Calculations on a K atom occupying an Al lattice site (K_Al) in wurtzite AlN (space group P63mc) (charge state -2, free-carrier scattering neglected, defect concentration 1 × 10²⁰ cm⁻³) with HSE06 (partly with r²SCAN force constants) + T-matrix and Boltzmann transport (remark: the same calculation in r2SCAN missed its lab check on dopants that give free carriers; the defect's scattering is probably a little low) yield an average rate of phonon scattering by defects at 2 THz from bond-stiffness changes alone of 1.8 ns⁻¹, an average rate of phonon scattering by defects at 3 THz from bond-stiffness changes alone of 17 ns⁻¹, an average rate of phonon scattering by defects at 4 THz from bond-stiffness changes alone of 230 ns⁻¹, an average rate of phonon scattering by defects at 6 THz from bond-stiffness changes alone of 160 ns⁻¹, an average rate of phonon scattering by defects at 8 THz from bond-stiffness changes alone of 120 ns⁻¹ and an average rate of phonon scattering by defects at 12 THz from bond-stiffness changes alone of 110 ns⁻¹. Calculations on N on O's site in MgO (space group Fm-3m) (neutral, 1 unpaired electron, 1e20 defects/cm³) with HSE06 (partly with r²SCAN force constants) + T-matrix and Boltzmann transport (remark: the same calculation in r2SCAN missed its lab check; leaves out scattering by the defect's spin or reorientation; the change in the bonds probably reaches beyond the atoms calculated) yield an average rate of phonon scattering by defects at 2 THz from bond-stiffness changes alone of 0.56 ns⁻¹, an average rate of phonon scattering by defects at 3 THz from bond-stiffness changes alone of 3.2 ns⁻¹, an average rate of phonon scattering by defects at 4 THz from bond-stiffness changes alone of 12 ns⁻¹, an average rate of phonon scattering by defects at 6 THz from bond-stiffness changes alone of 64 ns⁻¹, an average rate of phonon scattering by defects at 8 THz from bond-stiffness changes alone of 61 ns⁻¹ and an average rate of phonon scattering by defects at 12 THz from bond-stiffness changes alone of 76 ns⁻¹. Calculations on a Ca atom occupying a Si lattice site (Ca_Si) in 3C-SiC (q = +1, S = 3/2, without phonon–carrier scattering, n_def = 1×10²⁰ cm⁻³) with PBEsol (partly with r²SCAN force constants) + T-matrix and Boltzmann transport (remark: the same calculation in r2SCAN missed its lab check on dopants that give free carriers; the defect's scattering is probably a little low; leaves out scattering by the defect's spin or reorientation; from a small supercell, whose images affect the defect strongly) yield an average rate of phonon scattering by defects at 2 THz from bond-stiffness changes alone of 1.6 ns⁻¹, an average rate of phonon scattering by defects at 3 THz from bond-stiffness changes alone of 18 ns⁻¹, an average rate of phonon scattering by defects at 4 THz from bond-stiffness changes alone of 470 ns⁻¹, an average rate of phonon scattering by defects at 6 THz from bond-stiffness changes alone of 91 ns⁻¹, an average rate of phonon scattering by defects at 8 THz from bond-stiffness changes alone of 110 ns⁻¹ and an average rate of phonon scattering by defects at 12 THz from bond-stiffness changes alone of 100 ns⁻¹. Calculations on W on Al's site in alpha-Al2O3 (space group R-3c) (charge +3, no free-carrier scattering, 1e20 defects/cm³) with PBEsol (partly with r²SCAN force constants) + T-matrix and Boltzmann transport (remark: the same calculation in r2SCAN missed its lab check on dopants that give free carriers; the defect's scattering is probably a little low) yield an average rate of phonon scattering by defects at 2 THz from bond-stiffness changes alone of 1.5 ns⁻¹, an average rate of phonon scattering by defects at 3 THz from bond-stiffness changes alone of 8.7 ns⁻¹, an average rate of phonon scattering by defects at 4 THz from bond-stiffness changes alone of 37 ns⁻¹, an average rate of phonon scattering by defects at 6 THz from bond-stiffness changes alone of 230 ns⁻¹, an average rate of phonon scattering by defects at 8 THz from bond-stiffness changes alone of 210 ns⁻¹ and an average rate of phonon scattering by defects at 12 THz from bond-stiffness changes alone of 200 ns⁻¹.